Simulation summary

crystal	system	theory	remark	result
interstitial H in amorphous In-Ga-O with an In/Ga atomic ratio of 1/2	180-atom sample no. 8, Fermi level at the conduction band minimum, against ½H2	HISS	a learned potential made the glass; not checked against measurements	defect formation energy at the lowest-energy site, q = +1 -0.77 eV; formation energy at the most stable site in charge state -1 (hydride only at charge -1) 0.38 eV
oxygen vacancy in amorphous gallium–zinc oxide (Ga:Zn atomic ratio 1:5)	150-atom sample no. 2, Fermi level at the conduction band minimum, against ½O2	DD-PBE0	a learned potential made the glass; not checked against measurements	defect formation energy at the lowest-energy site, q = +2 3.68 eV
oxygen vacancy in amorphous indium–zinc oxide (In:Zn atomic ratio 1:2)	156-atom sample no. 1, Fermi level at the conduction band minimum, against ½O2	DD-PBE0	a learned potential made the glass; not checked against measurements	defect formation energy at the lowest-energy site, q = +2 2.26 eV; defect formation energy at the lowest-energy site, q = 0 2.65 eV
oxygen vacancy in amorphous indium–gallium oxide (In:Ga atomic ratio 1:1)	180-atom sample no. 2, Fermi level at the conduction band minimum, against ½O2	HSE06 (relaxed in HSE06)	a learned potential made the glass; not checked against measurements	defect formation energy at the lowest-energy site, q = 0 2.56 eV